TeH⁻ channel of dissociative electron attachment to gaseous TeH(hmds), with loss of neutral hmds, hmds: bis(trimethylsilyl)amido; r²SCAN-D4//ωB97X-D3(BJ) (remark: not checked against measurements); thermodynamic threshold energy at 0 K: 0.07 eV